{"compound": "AcCl3", "space_group": "P63/m", "method": "r2SCAN", "enthalpy of formation [eV/atom]": -2.89}
{"compound": "BeS", "space_group": "P63mc", "method": "r2SCAN+rVV10", "mass per unit volume [g/cm3]": 2.38, "E_compound − E_competing phases [meV atom⁻¹]": -1234, "E_coh per atom [eV/atom]": 4.72, "observed": "BeS (F-43m): cohesive energy = 200 kcal/mol (four-coordinate structure); BeS (ZnS type, F-43m): density = 2.36 g/cm³"}
{"compound": "BaNiS2", "space_group": "P4/nmm", "method": "r2SCAN+rVV10", "maximum magnetic moment on an individual atom [μ_B]": 1.01, "magnetic polarization J [T]": 0.00, "magnitude of the spin polarisation P at the Fermi energy [%]": 0.0, "energy of the lowest non-ferromagnetic order relative to the ferromagnetic state [meV per magnetic atom]": -52}
{"compound": "WOBr3", "space_group": "Immm", "method": "r2SCAN", "remark": "without LO-TO splitting", "highest phonon wavenumber at q = 0 (without LO–TO splitting) [cm-1]": 455}
{"compound": "Ga5Te6Cl3", "space_group": "Pm", "method": "PET-MAD, harmonic (on a structure that the potential relaxed and DFT didn't)", "lowest Γ-point optical phonon frequency from a machine-learned potential (negative if imaginary) [cm-1]": 30, "ω_max(Γ) (MLIP, no LO-TO splitting) [cm-1]": 383, "lowest phonon frequency at cell-doubling wavevectors from a machine-learning potential (negative if imaginary) [cm-1]": 8, "MLIP minimum phonon frequency ω_min (negative if imaginary, otherwise 0) [cm-1]": 0, "highest phonon wavenumber calculated with a machine-learning force field [cm-1]": 384, "MLIP-predicted mean phonon wavenumber [cm-1]": 136}
{"compound": "In2CuLiS4", "space_group": "I-4", "method": "HSE06", "theoretical min. direct gap [eV]": 2.07, "mass per unit volume [g/cm3]": 4.02, "E_compound − E_competing phases [meV atom⁻¹]": 3}
{"compound": "Al7CuPt4", "space_group": "P-43m", "method": "r2SCAN", "enthalpy of formation [eV/atom]": -0.84}
{"compound": "AgPO3", "space_group": "P212121", "method": "r2SCAN+rVV10", "theoretical electronic band gap [eV]": 2.50}
{"compound": "HfSc3Se5", "space_group": "Cm", "method": "r2SCAN+rVV10", "total magnetic moment per atom [μ_B/atom]": 0.00}
{"compound": "BeOsTh", "space_group": "Imma", "method": "r2SCAN+rVV10", "V/N [Å3/atom]": 17.1}
{"compound": "CsPd6B2", "space_group": "P-31m", "method": "r2SCAN", "total magnetic moment per atom [μ_B/atom]": 0.00}
{"compound": "LaAs2", "space_group": "P1", "method": "r2SCAN", "ε_elec from r2SCAN": 16.87}